KIn₃Sb₂Te₂ (space group P4̄m2, tetragonal)
functional: HSE
computed smallest direct gap: 0.843 eV